Calculated properties

We ran r2SCAN+rVV10 on a pseudomorphic Ag film on Nb(110) and found that its lower principal misfit strain (positive if stretched) (against its own fcc (111)) is -6.7 %, its higher principal misfit strain (positive if stretched) (against its own fcc (111)) is 14.3 % and its epitaxial strain relative to bcc (110) at the same volume per atom (positive = tensile) is 1.8 %.
We ran r2SCAN+rVV10 on pseudomorphic V on monolayer MoS2 and found that its lesser of the two principal misfit strains, relative to the layer's own bcc (110) (positive if stretched) is 6.6 %, its upper principal value of the misfit strain tensor, reference own bcc (110) (tension positive) is 30.6 % and its in-plane misfit strain with respect to fcc (111) of the same atomic volume (positive in tension) is 19.7 %.
We ran r2SCAN+rVV10 on pseudomorphic Fe on Cu(111) and found that its lesser of the two principal misfit strains, relative to the layer's own bcc (110) (positive if stretched) is -11.8 %, its upper principal value of the misfit strain tensor, reference own bcc (110) (tension positive) is 8.0 % and its in-plane misfit strain with respect to fcc (111) of the same atomic volume (positive in tension) is -1.0 %.
When a pseudomorphic Rh film on V(110) is calculated with r2SCAN+rVV10, the lower principal misfit strain (positive if stretched) (against its own fcc (111)) is -9.3 %, the higher principal misfit strain (positive if stretched) (against its own fcc (111)) is 11.1 % and the epitaxial strain relative to bcc (110) at the same volume per atom (positive = tensile) is -1.0 %.